C3HClTe3 (P21/c), at 4 GPa
functional: r2SCAN+D3(BJ)
mean electron mass: 0.68 m_e

Rb3BiAs6Se12 (P-3)
functional: r2SCAN+rVV10
mean electron mass: 0.37 m_e

C16H10ZnN4S4 (C2, No. 5), (010) in-plane biaxial strain of +2%
functional: r2SCAN+D3(BJ)
remark: doubtful: the result may have an error that comes from the set-up or the analysis
mean electron mass: 2.71 m_e

Ga5N2P2As (Imm2, No. 44), +1% axial strain in the [010] direction
functional: GGA-PBEsol
mean electron mass: 0.07 m_e

CuAg3Zn2Si2S8 (P1, No. 1)
functional: r2SCAN meta-GGA
mean electron mass: 0.23 m_e

SiCl4 (I-43m, No. 217)
functional: TASK
mean electron mass: 3.62 m_e

Cu2CdGeS4 (P1)
functional: WC
mean electron mass: 0.11 m_e

AgAuZnSiS4 (I-4, No. 82)
functional: GGA-PBEsol
mean electron mass: 0.15 m_e

PbGeSi4N8 (I-4, No. 82), applied [100]–[001] shear of +4.5%
functional: r2SCAN meta-GGA
mean electron mass: 0.42 m_e

K2Se5 (C2/m)
functional: HSE06 hybrid DFT
mean electron mass: 0.54 m_e

Ga2F3 (C2/m, No. 12), 16 GPa
functional: GGA-PBEsol
mean electron mass: 0.42 m_e

ordered Zr0.75Hf0.25O2 (Pmm2, No. 25), applied [100]–[010] shear of +4.5%
functional: rev-vdW-DF2
mean electron mass: 0.79 m_e

ScSb3Se4Te2 (Cm, No. 8), -1% axial strain in the [010] direction
functional: r2SCAN+D3(BJ)
mean electron mass: 0.32 m_e

Ga2S3 (I41md, No. 109), +1% axial strain in the [001] direction
functional: mTASK
mean electron mass: 0.66 m_e

CdHfO3 (R-3, No. 148), with the lattice vectors of CaHfO3
functional: HSE06 hybrid DFT
mean electron mass: 0.43 m_e

NaGaSTe (Ima2, No. 46), 4.5 GPa
functional: DFT-LDA
mean electron mass: 0.28 m_e

ScOBr (Pmmn)
functional: r2SCAN+rVV10+SOC
remark: doubtful
mean electron mass: 1.61 m_e

Be2Cd3SSe4 (I-4m2, No. 119), with the lattice vectors of Be2Zn3SSe4
functional: GGA-PBEsol
mean electron mass: 0.14 m_e

CaGa2SSe3 (P1, No. 1)
functional: GGA-PBEsol
mean electron mass: 0.26 m_e

LiZnBN2 (I-4m2)
functional: TASK
mean electron mass: 0.45 m_e

Ca4Zr4O11 (Amm2, No. 38)
functional: r2SCAN meta-GGA
mean electron mass: 0.76 m_e

ScNbO4 (Cmmm, No. 65)
functional: DFT-LDA
mean electron mass: 0.83 m_e

ScInTe3 (Cmc21, No. 36)
functional: rev-vdW-DF2
mean electron mass: 0.43 m_e

MgBeMn2Te4 (R3m, No. 160)
functional: HSE12s
remark: not the ground state
mean electron mass: 0.62 m_e

BaSnZrTiO6 (P4mm, No. 99), (001) in-plane biaxial strain of -1.5%
functional: GGA-PBEsol
mean electron mass: 0.79 m_e

YLu2TaO7 (Cmcm, No. 63)
functional: GGA-PBEsol
mean electron mass: 1.09 m_e

RbMg4As3 (P4/mmm), on the lattice of RbMg4Sb3
functional: DFT-LDA
mean electron mass: 0.10 m_e

CdPb3S3Se (Pmmm, No. 47)
functional: r2SCAN meta-GGA
mean electron mass: 0.31 m_e

MgZnPbCrO6 (R3, No. 146)
functional: DFT-LDA
remark: doubtful
mean electron mass: 2.02 m_e

CaK2Se2 (P-3m1, No. 164), (10-10) in-plane biaxial strain of +0.8%
functional: DFT-LDA
mean electron mass: 0.24 m_e

Ga4AlAs3Sb2 (Imm2, No. 44), 0.5 GPa
functional: HLE16
mean electron mass: 0.04 m_e

BaPbAl4Se4Te4 (C222, No. 21)
functional: N12
mean electron mass: 0.89 m_e